Calculated properties

| Compound | System | Functional | Remark | Result |
|---|---|---|---|---|
| the aqueous cleavage of the Ge-H bond of GeH(GeH3)2-H (a cluster model of germanium) by OH⁻ | 3 further explicit waters, etchant at 1 mol/L, direct path with no adduct | PBE0-D3(BJ)/SMD//B3LYP-D4 | this method missed its lab check | ΔG of the reactant complex vs. separated reactants (25 °C) 33.3 kJ mol⁻¹; ΔG(separated reactants → intermediate) at 25 °C, with the bond cleaved and a new substituent on the central atom 112.1 kJ mol⁻¹; ΔG of TS2 vs. separated reactants (H transfer, 25 °C) 114.8 kJ mol⁻¹; Gibbs energy ΔG of the post-reactive complex relative to the reactants at infinite separation (25 °C) 24.9 kJ mol⁻¹ |
| oxidation by H2O2(aq) combined with H3O⁺ of the indium-arsenic bond in the In(OH)2(H2O)-AsH2 cluster used to model InAs | 3 additional explicit water molecules, 1 M preassociated etchant, stepwise oxidation | r2SCAN-D4/SMD//B3LYP-D4 | this method missed its lab check; includes the metal's uptake of water; the metal may hold too few waters | ΔG of the reactant complex vs. separated reactants (25 °C) -64.2 kJ mol⁻¹; Gibbs energy of the first transition state relative to the separated reactants (As-O forms, O-O breaks and 2 H transfers, 25 °C) 4.4 kJ/mol; Gibbs energy of the first intermediate relative to the separated reactants (with the bond whole and no new group other than water on the metal after the oxidant has split, 25 °C) -308.6 kJ/mol; relative Gibbs energy of TS2 (2 H transfers, 25 °C, separated reactants = 0) -306.7 kJ mol⁻¹; Gibbs energy of the second intermediate relative to the separated reactants (with the bond whole and no new group other than water on the metal after the oxidant has split, 25 °C) -320.0 kJ/mol; free energy of the In–O bond-forming transition state TS3 relative to the isolated reactants at 25 °C -308.0 kJ mol⁻¹ |